First-principles data

* neutral Ga atom interacting with a neutral Mo atom in vacuum, collision treated classically, repulsive wall only, lowest state found, as a function of relative translational energy: scalar-relativistic ωB97M-V (remark: not checked against measurements) momentum-transfer cross section (at 100 eV) 4.27 Å², momentum-transfer cross section (at 300 eV) 2.64 Å², momentum-transfer cross section (at 1000 eV) 1.43 Å², momentum-transfer cross section (at 3000 eV) 0.777 Å²
* the gas-phase reaction SeH(nPr) → SeH2 + propene: transition-state theory on ωB97M(2)//PBE0-D3(BJ) (remark: not checked against measurements) log10 of the high-pressure rate constant in s⁻¹ (200 °C) -17.1, log10 of the high-pressure rate constant in s⁻¹ (300 °C) -11.7, log10 of the high-pressure rate constant in s⁻¹ (400 °C) -7.8
* surface reaction Rh(CH2CHCH2)(CO)2_ads → Rh(CH2CHCH2)(CO)_ads + CO_ads at the Al/Rh-terminated (110) surface of RhAl: RPBE//rev-vdW-DF2 (remark: this method puts whole depositions too far uphill) reaction energy (each species adsorbed separately) -0.52 eV
* a-InGaZnO4 at a low density of 5.53 g/cm³, In atom (bonded to 5 O; to 6 O without the defect; 2.38 Å from the defect) at an O vacancy (charge +2; the missing O was bonded to 2 In and 1 Zn; nearest metals In at 2.2 Å, In at 2.4 Å, Zn at 2.6 Å, Zn at 3.7 Å and Zn at 3.7 Å): HSE06 on r2SCAN geometries (remark: such values missed their lab check, which had only other elements; a learned potential made the glass) quadrupole coupling C_Q of ¹¹⁵In -259 MHz
* an O vacancy holding one H in amorphous In-Zn oxide (In:Zn = 1:2), mean over 3 sites with 4 Zn around the site, Fermi level at the conduction band minimum, against ½O2 and ½H2: hybrid DFT (HSE06) (remark: a learned potential made the glass; not checked against measurements; some of its traps are shallow in r2SCAN, and may ionise in a larger cell) formation energy (charge -1) 4.94 eV
* 4H-SiC/SiO2 heterostructure formed on the polar faces, Si atom (bonded to 4 C at 1.81 to 1.94 Å; bonded to the added C; 3.3 Å into the 4H-SiC from the interface at the Si face (0001) of 4H-SiC) at interstitial C (charge 0; spin moment 2 μB; 4.2 Å into the 4H-SiC from the interface at the Si face (0001) of 4H-SiC) in a stack: r2SCAN ΔSCF on HSE06 geometries (remark: atoms' shifts narrowly missed their lab check; one small model of the interface; the mean of any spin-split line; the frozen core made Si's shifts 12% too large in test molecules) core-level Si 2p binding-energy shift (relative to the same atom without the defect) -0.25 eV
* V_Al on the Al-terminated D0_22 Al3Ti(101) surface, most stable termination, unreconstructed: DFT (PBEsol) (remark: the same calculation in r2SCAN missed its lab check on pure metals' adatoms) migration barrier (along [010]) 0.69 eV, activation energy of diffusion, formation plus migration (along [010], stoichiometric crystal at 300 °C) 1.05 eV, migration barrier (across [010]) 0.72 eV, activation energy of diffusion, formation plus migration (across [010], stoichiometric crystal at 300 °C) 1.08 eV
* Al-doped polar orthorhombic Hf0.5Zr0.5O2 (Pca2₁) with Al on 6.25% of cation sites and charge-compensating vacancies on 1.56% of O sites, (111) film, -2% biaxial strain, Hf15Zr15Al2O63 SQS cell, single domain, axis 1 = long axis, axis 3 ∥ P (fluorite reference): DFT (r2SCAN) (remark: not checked against measurements; the polar phase is strongly distorted) elastic constant C11 306 GPa, elastic constant C22 409 GPa, elastic constant C33 419 GPa, elastic constant C23 142 GPa, elastic constant C13 111 GPa, elastic constant C12 133 GPa